Calculated properties

compound & symmetry & system & method & remark & result \\
\hline
B$_2$SbAs & P$\bar{4}$m2 & - & r²SCAN & - & atomic volume 15.9 A^3/atom \\
MoWS$_2$Se$_2$ & P$\bar{6}$m2 & +1% uniaxial strain along [1-100] & GFN1-xTB (tight binding) & without LO-TO splitting & highest-frequency Γ mode without LO–TO splitting 433 cm^-1 \\
PtSn$_3$Se$_8$ & P$\bar{3}$m1 & +2% biaxial strain in the (0001) plane & rev-vdW-DF2 & - & atomic volume 24.9 A^3/atom \\
VCdN$_2$ & R$\bar{3}$m & - & r²SCAN & - & DOS within ~0.2 eV of E$_F$ 0.249 states/eV per atom; Fermi velocity averaged over the Fermi surface 2.227 10⁵ m/s; spin polarisation of the electronic states near the Fermi level 99.73 %; highest spin magnetic moment among all atomic sites 1.051 μ_B \\
MnIr5In2B2 & P4/mbm & - & PBE & - & formation energy per atom -0.13 eV per atom \\
NbHf$_3$Se$_8$ & - & nanosheet & r²SCAN & - & vacuum work function 5.15 eV \\
SnGeSi$_2$O$_8$ & Imm2 & +1% biaxial strain in the (010) plane & PBEsol & - & distance from O to its farthest first-shell neighbor 2.027 Å; out-of-plane strain normal to (010) -0.322 % \\
ordered InSe$_{0.125}$S$_{0.125}$Te$_{0.75}$ & Cmm2, no. 35 & +3% [001] uniaxial strain & PBE & - & distance from Te to its farthest first-shell neighbor 2.870 Å; average transverse strain -0.591 % \\
Li2ZnTiH8 & P-1 & - & PET-OMat-S (machine-learned potential) & doubtful: it relaxed to a cell whose proportions differ from the given one's by over 8% & atomic volume 9.6 A^3/atom \\
Cd4Te3Se & P-43m & +1% biaxial strain in the (111) plane, other dimensions held & PBE & - & calculated band-gap energy 0.40 eV \\
AuScAg2 & Fm-3m & on the lattice of AuScZn2 & PBE & without LO-TO splitting & highest-frequency Γ mode without LO–TO splitting 236 cm^-1 \\
Ru$_6$LuYC$_4$ & P6/mmm & +2.25% biaxial strain in the (0001) plane & r²SCAN & - & out-of-plane strain normal to (0001) -1.295 % \\
AlGaP$_2$ & R3m & on the lattice of GaAlAs2 & PBEsol & - & frequency of the lowest Γ-point optical mode (negative values denote imaginary frequencies) 99.87 cm^-1 \\
GePbCSn & R3m & - & MACE-MPA-0 (machine-learned potential) & doubtful: it includes the strain energy of another functional's geometry & formation energy per atom 0.73 eV per atom \\
NaIO$_2$Br$_2$ & Cmcm & - & SevenNet-0 (machine-learned potential) & doubtful: it relaxed to a cell whose proportions differ from the given one's by over 8% & formation energy per atom -0.73 eV per atom \\
GaInAg$_2$Se$_4$ & I$\bar{4}$ & +2.4% biaxial strain in the (110) plane & PBEsol & - & energy relative to the unstrained structure 7.483 meV/atom; ⟨σ$_∥$⟩ (tension positive) 2.000 GPa \\
Re$_2$TaTi & Pmmm & +2% biaxial strain in the (010) plane, other dimensions held & PET-OMAD-S (machine-learned potential) & - & energy relative to the unstrained structure 19.36 meV/atom; ⟨σ$_∥$⟩ (tension positive) 9.674 GPa \\
Al$_4$NiRhRuCu & Pmm2 & - & r²SCAN & - & distance from Cu to its farthest first-shell neighbor 2.991 Å \\
CrHfC & P3m1 & - & PET-OMat-S (machine-learned potential) & - & atomic volume 13.0 A^3/atom \\
PbGeCTe & R3m & on the lattice of PbGeCSe & rev-vdW-DF2 & - & DOS within ~0.2 eV of E$_F$ 0.240 states/eV per atom; Fermi velocity averaged over the Fermi surface 12.18 10⁵ m/s \\
Sn2HgSeTe2 & P3m1 & - & PBE & - & DOS within ~0.2 eV of E$_F$ 0.398 states/eV per atom \\
Bi$_5$SbTe$_9$ & - & nanosheet & HSE06@PBE & - & electron affinity (EA) 4.30 eV \\
BiKO$_2$ & R$\bar{3}$m & at 15 GPa & PBEsol+D3 & - & calculated band-gap energy 0.90 eV \\
CoCl$_2$ & - & nanosheet, +2.4% biaxial strain in its plane & HSE06 & - & VBM depth below vacuum 8.36 eV \\